Calculated properties

1. Hf3S5Te [P3m1], +1.2% biaxial strain in the (0001) plane: BEEF-vdW density of states within about 0.2 eV of the Fermi level 0.224 states/eV per atom, energy relative to the unstrained cell 2.416 meV/atom, mean in-plane stress, positive in tension 1.417 GPa
2. Ta2Cr [I4/mmm], +0.5% strain applied along the [110] axis: v2-sregTM density of states within about 0.2 eV of the Fermi level 1.157 states/eV per atom, mean Fermi velocity 3.696 10⁵ m/s
3. Nb2NiAl3 [R-3m]: WC density of states within about 0.2 eV of the Fermi level 0.612 states/eV per atom
4. Y4HfRh5 [P4/mmm]: HLE17 density of states within about 0.2 eV of the Fermi level 0.510 states/eV per atom